We ran PBEsol at r2SCAN's lattice on Be at the C position in 4H-silicon carbide (4H polytype, charge -1, C1 but nearly C3v symmetry) and found that its average Be–Si bond length over 4 bonds to the defect Be is 1.994 Å.